At the SevenNet-0 (machine-learned potential) level, GaNbO4 (F-43m, #216) shows a lowest zone-centre optic mode frequency (negative when imaginary) of 44.63 1/cm.
At the DFT-r2SCAN level, Ge3Pb3C2 (Cm, #8) shows an average volume per atom of 22 Å^3/atom.